We ran r2SCAN meta-GGA on amorphous Sn–Zn–Ga–Zr–O (16.7 at.% Sn, 7.8 at.% Zn, 7.4 at.% Ga, 5.2 at.% Zr and 62.8 at.% O) (remark: a learned potential made the glass) and found that its static dielectric constant is 15.222.
When amorphous GeSeS (atomic ratio Ge:Se:S = 31:46:23) is calculated with r2SCAN meta-GGA (remark: a learned potential made the glass), the static dielectric constant is 6.955.
We ran r2SCAN meta-GGA on amorphous Zn–Ga–Sn–In–O (13.5 at.% Zn, 11.5 at.% Ga, 8.6 at.% Sn, 7.4 at.% In and 59 at.% O) (remark: a learned potential made the glass) and found that its static dielectric constant is 13.868.
We ran r2SCAN meta-GGA on amorphous Ta–Hf–Ti–Te–O (16.5 at.% Ta, 7.6 at.% Hf, 1.8 at.% Ti, 4.6 at.% Te and 69.4 at.% O) (remark: a learned potential made the glass) and found that its static dielectric constant is 18.753.
When amorphous GeTeS (atomic ratio Ge:Te:S = 20:12:68) is calculated with r2SCAN meta-GGA (remark: a learned potential made the glass), the static dielectric constant is 7.366.
When amorphous Zn–Ga–In–Sn–O (16.4 at.% Zn, 13.1 at.% Ga, 6.7 at.% In, 5.9 at.% Sn and 57.9 at.% O) is calculated with r2SCAN meta-GGA (remark: a learned potential made the glass), the static dielectric constant is 14.982.
We ran r2SCAN meta-GGA on amorphous Al–Zr–Hf–Te–O (14.3 at.% Al, 9.6 at.% Zr, 7.9 at.% Hf, 3.9 at.% Te and 64.3 at.% O) (remark: a learned potential made the glass) and found that its static dielectric constant is 16.367.
When amorphous GeAsTeSe (atomic ratio Ge:As:Te:Se = 27:6:27:40) is calculated with r2SCAN meta-GGA (remark: a learned potential made the glass), the static dielectric constant is 13.103.
When amorphous Sn–Si–Zr–In–O (14.3 at.% Sn, 8.2 at.% Si, 6.8 at.% Zr, 4.8 at.% In and 65.9 at.% O) is calculated with r2SCAN meta-GGA (remark: a learned potential made the glass), the static dielectric constant is 13.681.
We ran r2SCAN meta-GGA on amorphous Si–Al–O–N (20.5 at.% Si, 18.1 at.% Al, 47.9 at.% O and 13.5 at.% N) (remark: a learned potential made the glass) and found that its static dielectric constant is 7.103.
We ran r2SCAN meta-GGA on amorphous Al49Si32P19 oxide (remark: a learned potential made the glass) and found that its static dielectric constant is 5.464.
When amorphous Si–B–Ge–Zr–O (18.4 at.% Si, 8 at.% B, 5.2 at.% Ge, 3.1 at.% Zr and 65.3 at.% O) is calculated with r2SCAN meta-GGA (remark: a learned potential made the glass), the static dielectric constant is 5.066.